DFT results

| Formula | Case | Functional | Remark | Result |
|---|---|---|---|---|
| rupture of the Si–N linkage of SiF3–NHSiH3 (a molecular model of silicon nitride) on reaction with the F⁻ ion in water | 1 M etchant, 6 more waters treated explicitly, associative channel | ωB97M-V/SMD//B3LYP-D4 | this method missed its lab check | Int3 adduct free energy vs. free reactants (25 °C) -7.9 kJ mol⁻¹; ΔG of adduct intermediate IM4 with respect to the separate reactants at 25 °C -67.3 kJ mol⁻¹; Gibbs energy change from the separated reactants to the fifth transition state (Si–N bond rupture) at 25 °C -46.5 kJ mol⁻¹; free energy of the product complex with respect to the isolated reactants at 25 °C -56.3 kJ mol⁻¹ |
| the aqueous cleavage of the Si-N bond of Si(SiH3)2(NH2)-NHSiH3 (a cluster model of silicon-rich nitride) by OH⁻ | 3 further explicit waters, etchant at 1 mol/L, associative path | ωB97M-V/C-PCM//B3LYP-D4 | this method missed its lab check | Int3 adduct free energy vs. free reactants (25 °C) 11.5 kJ mol⁻¹; ΔG of adduct intermediate IM4 with respect to the separate reactants at 25 °C 40.6 kJ mol⁻¹; Gibbs energy of the fifth transition state relative to the separated reactants (2 Si-N bonds break and H transfer, 25 °C) 41.8 kJ/mol; free energy of the product complex with respect to the isolated reactants at 25 °C -24.6 kJ mol⁻¹ |
| the aqueous cleavage of the Si-N bond of Si(NH2)F2-NHSiH3 (a cluster model of silicon nitride) by H2PO4⁻ | 3 further explicit waters, etchant at 1 mol/L, associative path | LC-ωPBE-D3(BJ)/SMD//B3LYP-D4 | this method missed its lab check | Int3 adduct free energy vs. free reactants (25 °C) -28.2 kJ mol⁻¹; ΔG(isolated reactants → TS4 with 2 H transfers) at 25 °C -28.2 kJ mol⁻¹; ΔG of adduct intermediate IM4 with respect to the separate reactants at 25 °C -66.9 kJ mol⁻¹; Gibbs energy change from the separated reactants to the fifth transition state (Si–N bond rupture) at 25 °C -29.3 kJ mol⁻¹; free energy of the product complex with respect to the isolated reactants at 25 °C -60.8 kJ mol⁻¹ |
| reaction of H3PO4 with Zr(OH)F2–OZr(OH)3 (model compound for ZrO2) that cleaves the Zr–O linkage in aqueous solution | with 3 extra explicit water molecules and 1 M etchant, route where the new group first attaches to the metal | PBE0-D3(BJ)/SMD//B3LYP-D4 | this method missed its lab check; includes the metal's uptake of water; the metal may hold too few waters; forms with a further bridge, which can be much lower, were left out | Gibbs free energy of the third intermediate (bond intact, new non-water ligand on the metal) relative to the separated reactants at 25 °C -120.5 kJ mol⁻¹; relative Gibbs energy of TS4 (Zr-O bond breaking, 25 °C, separated reactants set to zero) -70.4 kJ mol⁻¹; free energy of the product complex with respect to the isolated reactants at 25 °C -90.3 kJ mol⁻¹ |
| the aqueous cleavage of the Si-Si bond of SiF2-Si on an edge of a ten-atom cage cut from silicon and capped with H, as on a (100) face (a cluster model of silicon) by water (helped by NH3) | 3 further explicit waters, etchant at 1 mol/L, associative path | r²SCAN-D4/SMD//B3LYP-D4 | this method missed its lab check | relative Gibbs energy of IM3 at 25 °C (bond broken, new group bound to the center, separated reactants = 0) -8.3 kJ mol⁻¹; TS4 Gibbs energy ΔG referenced to the separate reactants at 25 °C (transfer of hydrogen) -11.1 kJ mol⁻¹; free energy of the product complex with respect to the isolated reactants at 25 °C -94.2 kJ mol⁻¹ |
| aqueous-phase silicon–oxygen bond scission by H2F3⁻ in silicon oxynitride modeled as the Si(NH2)3-OSiH3 cluster | 1 M etchant, 3 more waters treated explicitly, associative channel | ωB97M-V/C-PCM//B3LYP-D4 | this method missed its lab check | Int3 adduct free energy vs. free reactants (25 °C) -33.3 kJ mol⁻¹; G(TS4) − G(separated reactants) for Si–O cleavage with H transfer at 25 °C 12.7 kJ mol⁻¹; free energy of the product complex with respect to the isolated reactants at 25 °C -24.8 kJ mol⁻¹ |
| OH⁻(aq) cleavage of the Si-B linkage in SiF3-BH3⁻, a cluster representing boron-doped silicon | 1 M etchant, 3 more waters treated explicitly, associative channel | r²SCAN-D4/SMD//B3LYP-D4 | this method missed its lab check; continuum solvation is poor at so high a charge | Int3 adduct free energy vs. free reactants (25 °C) -5.4 kJ mol⁻¹; free energy of the product complex with respect to the isolated reactants at 25 °C -109.5 kJ mol⁻¹ |